Computed values

The reaction O-H* + Ru(EtCp)2 → O-Ru(EtCp)* + EtCpH (Ru(EtCp)2 = bis(ethylcyclopentadienyl)ruthenium) at a full inhibitor layer of 3-hexyne (bound by hexyne + H* → C6H11*; 2.5 per nm²), less one molecule per cell, on amorphous HfO$_2$ surface with an OH density of 6.7 nm⁻² (cell footprint 1.19 nm², gas pressure set to 10 Pa) was studied in transition-state theory on optB88-vdW//r2SCAN+rVV10 (remark: not checked against measurements; crowded by its periodic images; from a constrained structure, not a true saddle; one patch of a glass that a learned potential made; with estimated vibrations), where its log10 of the net rate per site in s⁻¹, ignoring competing reactions (150 °C) equals -15.3, its log10 of the net rate per site in s⁻¹, ignoring competing reactions (250 °C) equals -11.9 and its log10 of the net rate per site in s⁻¹, ignoring competing reactions (350 °C) equals -10.1. Within transition-state theory on optB88-vdW//r2SCAN+rVV10, the reaction N-H* + HfCl4 → N-HfCl3* + HCl on β-phase Si$_3$N$_4$ (0001) facet with areal densities [Si-H] = 6.0 nm⁻² and [NH] = 6.0 nm⁻² (cell footprint 1.50 nm², gas pressure set to 10 Pa) (remark: r2SCAN+rVV10 missed its lab check on sticking probabilities; a lower path may exist; with estimated vibrations) is found to have a log10 of the net rate per site in s⁻¹, ignoring competing reactions (150 °C) of -19.5, a log10 of the net rate per site in s⁻¹, ignoring competing reactions (250 °C) of -16.0, a log10 of the net rate per site in s⁻¹, ignoring competing reactions (350 °C) of -13.6 and a log10 of the net rate per site in s⁻¹, ignoring competing reactions (450 °C) of -11.8. The reaction O-H* + AlMe2(OiPr) → O-AlMe2* + iPrOH (AlMe2(OiPr) = isopropoxodimethylaluminium) at a full inhibitor layer of acetic acid (bound by AcOH + OH* → C2H3O2* + H2O; 3.4 per nm²), less one molecule per cell, on amorphous SiO2 with 4.1 OH per nm² (1.45 nm² cell, gas at 10 Pa) was studied in transition-state theory on ωB97M-V//r2SCAN+rVV10 (remark: not checked against measurements; one patch of a glass that a learned potential made; the slab has a lower form; with estimated vibrations), where its log10 of the net rate per site in s⁻¹, ignoring competing reactions (150 °C) equals 4.4, its log10 of the net rate per site in s⁻¹, ignoring competing reactions (250 °C) equals 4.3 and its log10 of the net rate per site in s⁻¹, ignoring competing reactions (350 °C) equals 4.1. Within transition-state theory on rev-vdW-DF2//r2SCAN+rVV10, the reaction EtSH → SEt* + H* (by S-H scission; EtSH = ethanethiol) on amorphous Al$_2$O$_3$ surface with an OH density of 7.2 nm⁻² (cell footprint 1.11 nm², gas pressure set to 10 Pa) (remark: this method missed its lab check on sticking probabilities; one patch of a glass that a learned potential made; the product can fall back, so it assumes a further step that takes 1 s; the slab has a lower form; with estimated vibrations) is found to have a log10 of the net rate per site in s⁻¹, ignoring competing reactions (150 °C) of -12.2, a log10 of the net rate per site in s⁻¹, ignoring competing reactions (250 °C) of -12.5, a log10 of the net rate per site in s⁻¹, ignoring competing reactions (350 °C) of -12.8 and a log10 of the net rate per site in s⁻¹, ignoring competing reactions (450 °C) of -12.9. Within transition-state theory on rev-vdW-DF2//r2SCAN+rVV10, the reaction TaCl5 → TaCl4* + Cl* on pristine Ru(0001) (cell footprint 1.01 nm², gas pressure set to 10 Pa) (remark: this method missed its lab check on sticking probabilities) is found to have a log10 of the net rate per site in s⁻¹, ignoring competing reactions (150 °C) of 4.1, a log10 of the net rate per site in s⁻¹, ignoring competing reactions (250 °C) of 4.1, a log10 of the net rate per site in s⁻¹, ignoring competing reactions (350 °C) of 4.0 and a log10 of the net rate per site in s⁻¹, ignoring competing reactions (450 °C) of 3.9. The reaction [CH3O3S]* + HfCp(NMe2)3 → NMe2* + [CH3O3S]Hf(C5H5)(NMe2)2* (HfCp(NMe2)3 = (cyclopentadienyl)tris(dimethylamido)hafnium) at a full inhibitor layer of methanesulfonic acid (bound by MeSO3H → CH3SO3* + ½ H2; 6.1 per nm²), less one molecule per cell, on bare W(110) (1.48 nm² cell, gas at 10 Pa) was studied in transition-state theory on optB88-vdW//r2SCAN+rVV10 (remark: not checked against measurements; a lower path may exist; from a constrained structure, not a true saddle; the final products' energy is unknown; with estimated vibrations), where its log10 of the net rate per site in s⁻¹, ignoring competing reactions (150 °C) equals -64.0, its log10 of the net rate per site in s⁻¹, ignoring competing reactions (250 °C) equals -53.2 and its log10 of the net rate per site in s⁻¹, ignoring competing reactions (350 °C) equals -45.8.